Computed values

According to r2SCAN, trigonal SiH (No. 164) (biaxially strained by -3% in the (0001) plane, cell otherwise fixed) (remark: doubtful) has a hole effective mass m_h* harmonically averaged over directions of 0.279 m₀.

According to SCAN, O3-NaCoO2 (R-3m) has a hole effective mass m_h* harmonically averaged over directions of 3.651 m₀.

According to PBE+D3(BJ), In2Sb2S3Se3 (R3m) (at 1 GPa) has a hole effective mass m_h* harmonically averaged over directions of 0.580 m₀.

According to PBEsol, cubic spinel zinc orthosilicate (fixed Ni₂SiO₄ cell) has a hole effective mass m_h* harmonically averaged over directions of 1.103 m₀.

At the GLLB-SC level, InGaSSe (P3m1) (-1.5% biaxial strain in the (0001) plane) shows a hole effective mass m_h* harmonically averaged over directions of 0.383 m₀.

At the RPBE level, rhombohedral RbLiIBr (No. 160) shows a hole effective mass m_h* harmonically averaged over directions of 1.330 m₀.

According to PBE+D4, monoclinic InAl₃PAs₃ (No. 6) (uniaxially strained by -0.8% along [001]) has a hole effective mass m_h* harmonically averaged over directions of 0.241 m₀.

At the LDA level, orthorhombic ditantalum pentoxide (No. 25) (under biaxial strain of +1.6% in the (001) plane) shows a hole effective mass m_h* harmonically averaged over directions of 1.831 m₀ and a half-trace of the in-plane stress tensor (compression negative) of 6.495 GPa.

At the PBEsol level, trigonal In₂Ga₂SSe₃ (No. 156) (under biaxial strain of -2% in the (0001) plane) shows a hole effective mass m_h* harmonically averaged over directions of 0.412 m₀.

According to PBE+D3(BJ), GaB3N3P (Pmm2) (remark: doubtful) has a hole effective mass m_h* harmonically averaged over directions of 0.462 m₀.

At the LDA level, a free-standing 2D crystal of Ga₄TeSeS₂ (+2% equibiaxial in-plane strain) shows a hole effective mass m_h* harmonically averaged over directions of 0.205 m₀, an elastic strain energy of 7.028 meV per atom and an avg. in-plane σ_2D (tension > 0) of 1.807 N/m.

At the r2SCAN level, orthorhombic tritantalum pentanitride (No. 44) (under biaxial strain of -1.5% in the (001) plane) shows a hole effective mass m_h* harmonically averaged over directions of 0.514 m₀, an elastic strain energy of 9.916 meV per atom and a half-trace of the in-plane stress tensor (compression negative) of -9.047 GPa.

According to revPBE, cubic Hf₃ZrO₈ (No. 215) (remark: doubtful) has a hole effective mass m_h* harmonically averaged over directions of 2.381 m₀.

According to PBEsol, triclinic SnGeS₃Se (No. 1) (remark: doubtful) has a hole effective mass m_h* harmonically averaged over directions of 0.515 m₀.

According to PBEsol, Sr2HfTiO6 (P4/mmm) (-2% uniaxial strain along [100]) (remark: doubtful) has a hole effective mass m_h* harmonically averaged over directions of 1.200 m₀.

According to PBEsol, monoclinic Ga₂Al₄As₃Sb₃ (No. 8) (under biaxial strain of +1.5% in the (100) plane) has a hole effective mass m_h* harmonically averaged over directions of 0.126 m₀, an elastic strain energy of 3.186 meV per atom and a half-trace of the in-plane stress tensor (compression negative) of 1.323 GPa.